Computed values

Task: estimate the HSE06 result for the C2 N2 Ti5 V3(010) surface (space group Cm) (thickness t = 3.4 Å) (remark: doubtful: it includes the strain energy of another functional's geometry).
Answer: surface energy 2.57 J/m^2

Q: What does MACE-MPA-0 (machine-learned potential) give for substitutional Ta on the Y site in Pd1 Y1 Zn4 (space group F$\bar{4}$3m) (1 in every 4 substituted)?
A: The energy of substitution is 2.52 eV.

Q: What does HSE06 give for the (010) surface of SbAs2Se6 (space group C2/c) (10.4 Å film)?
A: The vacuum work function is 5.60 eV.

Task: estimate the HSE06 result for the Co1 Mn2 Zn1(110) surface (space group P4mm) (thickness t = 4.0 Å) (remark: doubtful: it includes the strain energy of another functional's geometry).
Answer: surface energy 0.54 J/m^2

Task: estimate the PET-OMat-S (machine-learned potential) result for Co4 Cu1 Pt5 (space group P4/mmm).
Answer: average volume per atom 13.5 Å³ per atom

Q: What does r2SCAN+D3(BJ)+SOC give for the Ag4 Au1 In1(100) surface (space group Cmmm) (thickness t = 8.2 Å) (remark: doubtful: it includes the strain energy of another functional's geometry)?
A: The surface energy is 1.31 J/m^2.

Task: estimate the HISS result for S substituting for Te in Cu2CdGeSe3Te (space group Cm) (1 in 4).
Answer: computed largest energy gap near the Fermi level 1.179 eV and computed energy gap between occupied and unoccupied states 1.179 eV

Q: What does PBEsol+SOC give for substitutional Sb on the Zn site in Ge1 H6 Zn1 (space group R$\bar{3}$) (1 in every 4 substituted)?
A: The electronic density of states near the Fermi level (within about 0.4 eV) is 0.126 states/eV per atom.

Task: estimate the r2SCAN result for Pb substituting for Bi in NaBiZr2O6 (space group R3) (1 in 4).
Answer: energy of substitution 1.15 eV

Q: What does r2SCAN+rVV10 give for SnGeSe3 (space group P21/c)?
A: The lattice constant a is 7.490 Å, the length of lattice vector b is 10.44 Å, the cell parameter along the c axis is 7.273 Å, the crystal density is 5.178 g/cm^3, the ⟨d$_{NN}$⟩ is 2.442 Å and the angle between the a and c axes of the conventional cell is 105.0 degrees.

Task: estimate the BEEF-vdW result for Mg4Au5Al (space group P4/mmm) (remark: doubtful).
Answer: electronic density of states near the Fermi level (within about 0.4 eV) 0.250 states/eV per atom

Q: What does r2SCAN give for Ti4CoBi2 (space group I4/mcm) (remark: doubtful: it includes the strain energy of another functional's geometry)?
A: The E$_{form}$ is -0.33 eV atom⁻¹.